DFT results

β-Si3N4(0001) terminated with 6.0 OH nm⁻² and 6.0 NH nm⁻², ordered monolayer of the silanetriol C11H24O3Si (O-H* + R-Si(OH)3 → O-Si(OH)2R* + H2O, R = undec-10-enyl) by r²SCAN+rVV10 on rev-vdW-DF2 geometries (remark: this kind of calculation missed its lab check; the silanes aren't cross-linked) -> packing density with the lower energy per molecule (2 vs. 4) 2.00 molecules/nm²
Ir(111), with a quarter layer of O in fcc hollows (2×2), Ir atom (bonded to 9 C) of intact adsorbed (1,5-cyclooctadiene)(ethylcyclopentadienyl)iridium, coverage 0.98 per nm² by RPBE ΔSCF on r²SCAN+rVV10 geometries (remark: not checked against measurements; less sure for a transition metal in a compound) -> core-level Ir 4f7/2 binding-energy shift (relative to Ir bonded to 9 C in gaseous Ir(EtCp)(cod), after adding the adsorbate-free surface's work function) 0.66 eV
hydroxylated α-cristobalite SiO2(101) (single silanols, 4.9 OH/nm²), band of the Si-O stretch of OH bonded to Si (mixed with the bend of OH bonded to Si; motion of the slab's own bonds; 8 modes per cell) at the reacting site after the step O-SiMe3* + AlCl3 → O-AlCl2* + SiMe3Cl (earlier: SiMe3(NMe2) binds at O-H and loses NMe2 as HNMe2), cell covering 1.6 square nanometres by r²SCAN+rVV10 (remark: such values missed their lab check in r2SCAN+rVV10; the product may have lower forms) -> intensity-weighted band centre (harmonic) 935 1/cm, harmonic wavenumber after deuteration (H → D) 904 1/cm
cubic PtAl (P2_13), freestanding 3.1 nm thick membrane with (110) surface orientation, made, 54 atomic planes, top and bottom Al-terminated, each 0.65 Å from the next Al/Pt plane as cut, 300 K, [001] transport direction, from projections on atom-centered spheres by r²SCAN -> fraction of the ballistic conductance carried by layer 37 from the top (Al) 0.2 %, relative contribution of atomic layer 38 from the top (aluminum and platinum) to the ballistic conductance 2.0 %, fraction of the ballistic conductance carried by layer 39 from the top (Pt) 1.8 %, fraction of the ballistic conductance carried by layer 40 from the top (Pt) 1.9 %, relative contribution of atomic layer 41 from the top (aluminum and platinum) to the ballistic conductance 2.3 %, fraction of the ballistic conductance carried by layer 42 from the top (Al) 0.3 %